Computed values

Ge4Se3S [P-1], Pt_Ge, at the 2i position of the ordered alloy, a site surrounded by 1 S and 2 Se atoms at 2.53 Å on average by HSE06 → distance from the Pt atom to its nearest neighbour, S (charge +1) 2.48 Å, displacement of the Pt atom from the lattice site (charge +1) 0.92 Å, distance from the Pt atom to its nearest neighbour, S (charge 0) 2.39 Å, displacement of the Pt atom from the lattice site (charge 0) 1.37 Å, distance from the Pt atom to its nearest neighbour, Se (charge -2) 2.46 Å, displacement of the Pt atom from the lattice site (charge -2) 0.97 Å
1T-hafnium disulfide, Pt_i by DD-RSH-CAM → distance from the Pt atom to its nearest neighbour, S (charge +4) 2.41 Å, distance from the Pt atom to its nearest neighbour, S (charge +3) 2.41 Å, distance from the Pt atom to its nearest neighbour, S (charge +2) 2.38 Å, distance from the Pt atom to its nearest neighbour, S (charge 0) 2.35 Å